Task: estimate the a mean-field microkinetic model on optB88-vdW//rev-vdW-DF2 (worse than guessing on published processes) result for thermal ALD of RhAl on Al/Rh-terminated RhAl(110) from Rh(C2H4)2Cp, then AlI3, then H2 (doses: 10 Pa for 2 s then 100 Pa for 10 s then 100 Pa for 10 s, with 5 s purges) (remark: this model missed its lab check; the model has no sink for the precursor's carbon, so any that stays limits growth; self-limited growth).
Answer: net number of Al atoms deposited per unit area per cycle at 200 °C 3.0 atoms/nm², net number of Rh atoms deposited per unit area per cycle at 200 °C 3.0 atoms/nm², net number of Al atoms deposited per unit area per cycle at 300 °C 2.9 atoms/nm², net number of Rh atoms deposited per unit area per cycle at 300 °C 2.9 atoms/nm², net number of Al atoms deposited per unit area per cycle at 400 °C 2.9 atoms/nm² and net number of Rh atoms deposited per unit area per cycle at 400 °C 2.9 atoms/nm²